Calculated properties

| crystal | symmetry | system | theory | Hf Bader charge (one atom, 2.3 Å from the defect center) [e] | Hf Bader charge (one atom, 2.4 Å from the defect center) [e] | O Bader charge (one atom, 2.4 Å from the defect center) [e] | Hf Bader charge (one atom, 2.5 Å from the defect center) [e] | O Bader charge (one atom, 2.6 Å from the defect center) [e] | avg. Bader charge (2 O sites, 2.7 Å from defect center) [e] |
|---|---|---|---|---|---|---|---|---|---|
| monoclinic hafnium oxide | P2_1/c, no. 14 | Cu_i–S_O, q = +1, 3-fold coordinated O site, host O–Hf bond lengths 2.04–2.14 Å | r²SCAN | 2.53 | 2.53 | -1.29 | 2.59 | -1.30 | -1.35 |